formula	space group	functional	result
Mg2LaTaO6	P21/c	PBEsol	lowest optical phonon at the zone centre (negative if imaginary) -61.16 cm⁻¹; mean electronic relative permittivity 4.525; long-wavelength refractive index (mean over directions) 2.127
MnHfBr6	R-3	HSE06	mean electron effective mass 0.88 electron masses